crystal & functional & minimum adsorbate–surface C–Co distance [Å] & minimum adsorbate–surface N–Co distance [Å] & longest intra-adsorbate C-N bond length [Å] & C–C bond distance in the adsorbate [Å] \\
\hline
CH3N(C)CH2CNCH3 adsorbed on Co(0001) & rev-vdW-DF2 & 1.84 & 2.02 & 1.47 & 1.52 \\